| formula | system | theory | remark | RMS field spread σB of the whole In, Ga and H EPR hyperfine pattern about its center of gravity [mT] | root-mean-square width of the entire electron spin resonance spectrum arising from indium, gallium and hydrogen hyperfine interactions (neglecting the nucleus that broadens it most) [mT] | spin participation ratio (as a fraction of a cell of about 170 atoms) |
|---|---|---|---|---|---|---|
| amorphous InGaZnO₄ generated with a cooling rate of 270 K/ps | O vacancy holding one H (charge 0; as H on metal; the missing O was bonded to 2 In and 1 Ga; nearest metals Ga at 1.9 Å, In at 2.3 Å, Zn at 2.7 Å, In at 2.7 Å and In at 3.6 Å) | HSE06 on r²SCAN geometries | not checked against measurements; a learned potential made the glass; it may ionize in a larger cell; this form is never the stable one in HSE06 | 170.4 | 25.7 | 0.018 |